Compound, Space group, Case, Functional, Result
1T-VSe2, P-3m1, -, HSE06+D3(BJ), electronic DOS in a window of about ±0.4 eV centered on the Fermi energy 0.354 states/eV per atom; spin polarization P close to the Fermi level 77.97 %; maximum site-projected spin moment 1.276 Bohr magnetons
Ag2Cu2O3, "Fddd, No. 70", "N replacing O (NO) (next to 4 Cu), 1 in 12", BEEF-vdW, electronic DOS in a window of about ±0.4 eV centered on the Fermi energy 0.312 states/eV per atom; spin polarization P close to the Fermi level 5.64 %; net spin magnetic moment per cell 2.593 Bohr magnetons; maximum site-projected spin moment 0.360 Bohr magnetons
ZrCr6Ge6, P6/mmm, "neutral C interstitial, 39-atom cell", LDA, electronic DOS in a window of about ±0.4 eV centered on the Fermi energy 0.855 states/eV per atom
PtNi3Si4, "P21/m, No. 11", "Zn replacing Si (ZnSi) (next to 6 Ni and 2 Si), 1 in 16", vdW-DF-cx, electronic DOS in a window of about ±0.4 eV centered on the Fermi energy 0.271 states/eV per atom
TiTa2W3, "P4/mmm, No. 123", "Hf replacing Ta (HfTa), 1 in 8", MS-PBEl, electronic DOS in a window of about ±0.4 eV centered on the Fermi energy 1.102 states/eV per atom
Ti3NTe, Cmcm, "neutral Te-on-Ti antisite (site 1 of 2), 30-atom cell", PBEsol, electronic DOS in a window of about ±0.4 eV centered on the Fermi energy 0.665 states/eV per atom
C15 NbCr2, Fd-3m, "Sn substituting for Cr, 1 in 16", PBEsol, electronic DOS in a window of about ±0.4 eV centered on the Fermi energy 1.002 states/eV per atom
YB2C2, "I4/mcm, No. 140", -, r2SCAN, electronic DOS in a window of about ±0.4 eV centered on the Fermi energy 0.168 states/eV per atom